RhCuAg4 [Pmmm]
functional: N12
formation enthalpy: 0.15 eV/atom

PdBaO3 [P6_3mc]
functional: DFT (r2SCAN)
theoretical E_gap: 1.94 eV